Simulation summary

formula	space group	theory	result
Ca₃Ag₂In₇	R3̄m, No. 166	DFT-r2SCAN	unscreened free-electron (Drude) plasma energy 5.27 eV; minimum principal-axis bare plasma energy ħω_p,min 3.94 eV; lowest plasmon energy ħω_pl 10.92 eV; plasmonic figure of merit −ε′/ε″ at 633 nm 0.60; solar-weighted absorptance of an optically thick sample 29 %; daylight transmission at 10 nm thickness 23 %
LaAu₂Sn	Fm3̄m, No. 225	DFT-r2SCAN	unscreened free-electron (Drude) plasma energy 6.23 eV; lowest plasmon energy ħω_pl 12.43 eV; plasmonic figure of merit −ε′/ε″ at 633 nm 0.96; solar-weighted absorptance of an optically thick sample 31 %; daylight transmission at 10 nm thickness 43 %; average interband contribution to Im(ε) in the 800–2500 nm range 40